Simulation summary

| compound | system | functional | remark | shortest O-Mo bond distance [Å] | longest O–Mo bond [Å] | surface–adsorbate O–Si bond length [Å] |
|---|---|---|---|---|---|---|
| Mo(110) slab with a p(2×1) array of O adatoms in threefold-coordinated hollows (½ monolayer) | surface O atom (bonded to 3 Mo, and to Si of the adsorbate; 0.3 Å above the adsorbate-free surface's top heavy atom) beside reacted SiH2Cl2 (split into ClH2Si (on O) and Cl (on Mo)), θ = 0.89 nm⁻² | r2SCAN+rVV10 | other products may be lower | 2.14 | 2.25 | 1.66 |